| Compound | Symmetry | System | Method | Density of states within about 0.4 eV of the Fermi level [states/eV per atom] |
|---|---|---|---|---|
| Ba-Pd-Cu compound Ba$_8$Pd$_3$Cu | R$\bar{3}$m, No. 166 | indium on the palladium site (In$_\text{Pd}$), 1 of 6 replaced | vdW-DF3-opt2 | 0.884 |
| AuNi<sub>2</sub>MgN | P4/mmm | Cd atom occupying a Mg lattice site (Cd<sub>Mg</sub>), 1-in-6 replacement | DFT (PBEsol) | 0.669 |